Formula & Symmetry & Case & Functional & Remark & Result \\
\hline
AgGa7 & Fm-3m & - & hybrid DFT (HSE06) & - & lowest optical-branch frequency at the BZ center (negative for an imaginary mode) 25.16 cm-1 \\
Ni3Ge & P63/mmc & +2.4% strain along the [1-100] axis, no transverse cell relaxation & DFT (r2SCAN) & - & lowest optical-branch frequency at the BZ center (negative for an imaginary mode) 25.37 cm-1 \\
InAl3P3Sb & P3m1 & - & MACE-MPA-0 (machine-learned potential) & - & lowest optical-branch frequency at the BZ center (negative for an imaginary mode) 50.57 cm-1 \\
ZnIn2Se4 & P-42m & -2% biaxial strain in the (001) plane & DFT-LDA & - & lowest optical-branch frequency at the BZ center (negative for an imaginary mode) 49.05 cm-1 \\
InAl3As2Sb2 & R3m & under biaxial strain of +3% in the (0001) plane, other dimensions fixed & hybrid DFT (HSE06) & - & lowest optical-branch frequency at the BZ center (negative for an imaginary mode) 44.33 cm-1 \\
ordered In0.4Al0.6N & R3m & under biaxial strain of +2% in the (0001) plane, other dimensions fixed & DFT (r2SCAN) & - & lowest optical-branch frequency at the BZ center (negative for an imaginary mode) 65.65 cm-1; mean high-frequency relative permittivity 5.515; polarization-averaged long-wavelength refractive index 2.348 \\
Zr4P2Se3S & Pm & under uniaxial strain of -0.75% in the [100] direction & r²SCAN+D3(BJ) & - & lowest optical-branch frequency at the BZ center (negative for an imaginary mode) 91.37 cm-1 \\
CsAuZnSe2 & Cmme & +2.25% shear strain between [001] and [100] & DFT (PBEsol) & - & lowest optical-branch frequency at the BZ center (negative for an imaginary mode) 38.34 cm-1; mean high-frequency relative permittivity 6.290; polarization-averaged long-wavelength refractive index 2.508 \\
HfCoZn & Cmcm & - & MACE-MPA-0 (machine-learned potential) & - & lowest optical-branch frequency at the BZ center (negative for an imaginary mode) 114.2 cm-1 \\
Zr2Al & I4/mcm & under uniaxial strain of +3% in the [100] direction & hybrid DFT (HSE06) & - & lowest optical-branch frequency at the BZ center (negative for an imaginary mode) 92.16 cm-1 \\
IrPtAl2 & P4/mmm & - & DFT (r2SCAN) & - & lowest optical-branch frequency at the BZ center (negative for an imaginary mode) 69.50 cm-1 \\
Ba2AlTaO6 & Fm-3m & - & SevenNet-0+D3(BJ) (machine-learned potential) & - & lowest optical-branch frequency at the BZ center (negative for an imaginary mode) 128.7 cm-1 \\
full-Heusler MnCo2Si & - & - & MACE-MPA-0 (machine-learned potential) & - & lowest optical-branch frequency at the BZ center (negative for an imaginary mode) 230.1 cm-1 \\
Mg3N2 & P63/mmc & -2.25% (0001) biaxial strain & HSE12 & - & lowest optical-branch frequency at the BZ center (negative for an imaginary mode) 141.8 cm-1 \\
LaRu2Ga2 & I4/mmm & - & DFT (PBEsol) & - & lowest optical-branch frequency at the BZ center (negative for an imaginary mode) 48.72 cm-1 \\
stannite Cu2ZnGeSe4 & I-42m & +1% biaxial strain in the (001) plane & DFT (r2SCAN) & - & lowest optical-branch frequency at the BZ center (negative for an imaginary mode) 62.95 cm-1 \\
CeNi2B2C & I4/mmm & - & DFT (r2SCAN) & - & lowest optical-branch frequency at the BZ center (negative for an imaginary mode) 138.2 cm-1 \\
Li2H6PtO6 & P-3 & -2.25% biaxial strain in the (0001) plane & MACE-MPA-0+D3(BJ) (machine-learned potential) & - & lowest optical-branch frequency at the BZ center (negative for an imaginary mode) 198.1 cm-1 \\
CaCu5-type SrPt5 & - & under biaxial strain of +2.4% in the (10-10) plane, other dimensions fixed & DFT (r2SCAN) & - & lowest optical-branch frequency at the BZ center (negative for an imaginary mode) 53.74 cm-1 \\
Lu3GaC & Pm-3m & - & DFT (r2SCAN) & - & lowest optical-branch frequency at the BZ center (negative for an imaginary mode) 86.23 cm-1 \\
LaNi2Ga & R-3m & - & MACE-MPA-0 (machine-learned potential) & - & lowest optical-branch frequency at the BZ center (negative for an imaginary mode) 65.15 cm-1 \\
KNaCu2Se2 & P-3m1 & -3% biaxial strain in the (0001) plane, other dimensions held & hybrid DFT (HSE06) & - & lowest optical-branch frequency at the BZ center (negative for an imaginary mode) 53.34 cm-1 \\
B7P2Bi3Sb2 & R3m & - & PET-MAD-S 1.6 (machine-learned potential) & - & lowest optical-branch frequency at the BZ center (negative for an imaginary mode) 42.48 cm-1 \\
B2 NiAl & - & shear strain of +6.75% between the [001] and [110] directions & HSEsol & - & lowest optical-branch frequency at the BZ center (negative for an imaginary mode) 256.3 cm-1 \\
Ge3Si11 & R3m & under uniaxial strain of +2.4% in the [1-100] direction & DFT (PBEsol) & - & lowest optical-branch frequency at the BZ center (negative for an imaginary mode) 51.43 cm-1 \\
TiCrNiAl & F-43m & - & DFT (r2SCAN) & - & lowest optical-branch frequency at the BZ center (negative for an imaginary mode) 143.4 cm-1 \\
MgGaP & P4/nmm & - & DFT-LDA & - & lowest optical-branch frequency at the BZ center (negative for an imaginary mode) 56.63 cm-1 \\
Cd3S2Se & Immm & - & DFT (r2SCAN) & - & lowest optical-branch frequency at the BZ center (negative for an imaginary mode) 61.84 cm-1 \\
HgCd4Se4Te & Imm2 & - & hybrid DFT (HSE06) & - & lowest optical-branch frequency at the BZ center (negative for an imaginary mode) 27.14 cm-1 \\
monoclinic WO3 & P21/c & +1% uniaxial strain along [010] & DFT (r2SCAN) & doubtful: the cell isn't fully relaxed & lowest optical-branch frequency at the BZ center (negative for an imaginary mode) 37.72 cm-1 \\
MnCo2Sn4 & R-3m & - & DFT (PBEsol) & - & lowest optical-branch frequency at the BZ center (negative for an imaginary mode) 96.19 cm-1 \\
AcSBr & P4/nmm & -1.2% uniaxial strain along [001] & DFT (PBEsol) & - & lowest optical-branch frequency at the BZ center (negative for an imaginary mode) 63.33 cm-1; mean high-frequency relative permittivity 5.055; polarization-averaged long-wavelength refractive index 2.248; extraordinary minus ordinary refractive index -0.102 \\